Computed values

| formula | space group | case | method | remark | result | experimental value |
|---|---|---|---|---|---|---|
| MoSe2 | - | ultrathin sheet, +1% biaxial strain in its plane | GFN1-xTB (tight binding) | without LO-TO splitting | highest phonon wavenumber at q = 0 (without LO–TO splitting) 298 cm-1 | - |
| 2H-SiC | - | +2% biaxial strain in the (0001) plane | PBEsol | - | frequency of the lowest Γ-point optical mode (negative values denote imaginary frequencies) 253.9 cm-1; mean high-frequency relative permittivity 7.247 | unstrained SiC (2H, P63mc): electronic permittivity = 6.84 (along c) |
| GaSe | - | sheet | optB88-vdW | - | frequency of the lowest Γ-point optical mode (negative values denote imaginary frequencies) 44.50 cm-1 | - |
| alpha-GeTe | R3m | - | rev-vdW-DF2 | - | ρ 6.043 g/cm³; average distance from each atom to its closest neighbor 2.843 Å; lattice constant a 4.205 Å; cell parameter along the c axis 10.78 Å; shortest interatomic distance involving Ge 2.843 Å | density = 6.14 g/cm³, a = 4.17, c = 10.71 Å (rhombohedral) |
| SiO2 | P6222 | - | PBE+D2 | doubtful: it includes the strain energy of another functional's geometry | total-energy difference E − E_C2/c -4.82 meV per atom | - |
| NbKSe3 | R3m | - | PBE | - | volume per atom 28.1 Å3/atom | - |
| MoPBr | P-6m2 | - | optB88-vdW | - | electronic DOS in a window of about ±0.2 eV centered on the Fermi energy 1.062 states/eV per atom | - |
| GaAlIn2N4 | P3m1 | - | GFN1-xTB (tight binding) | - | volume per atom 14.9 Å3/atom | - |
| Ti3GeO8 | P3m1 | - | PBE+U | doubtful | average electron effective mass 1.39 m0 | - |
| InAg | P-6m2 | -1% biaxial strain in the (11-20) plane | LDA (VWN) | - | theoretical Eg 0.00 eV | - |
| InGaN2 | P3m1 | -3% uniaxial strain along [11-20] | SevenNet-l3i5 (machine-learned potential) | - | elastic strain energy 7.036 meV per atom; longitudinal stress in uniaxial tension (+) or compression (−) -5.490 GPa | - |
| Ga2NP | P3m1 | +2.4% uniaxial strain along [0001] | WC | - | electronic DOS in a window of about ±0.2 eV centered on the Fermi energy 0.095 states/eV per atom | - |
| TiTa2W2Cr | C2/m | +3.6% uniaxial strain along [100], other dimensions held | PBEsol | - | electronic DOS in a window of about ±0.2 eV centered on the Fermi energy 0.447 states/eV per atom; elastic strain energy 22.95 meV per atom; longitudinal stress in uniaxial tension (+) or compression (−) 12.41 GPa | - |
| 2H-ZnS | - | - | PBE | - | frequency of the lowest Γ-point optical mode (negative values denote imaginary frequencies) 70.21 cm-1 | - |
| Bi2Zn2MnO8 | P21/c | - | r2SCAN | - | magnetic moment per atom 0.09 Bohr magnetons per atom | - |
| ZnCd3Se4 | Cm | - | PW91 | - | harmonic average of the effective mass of holes over crystal directions 0.190 m0 | - |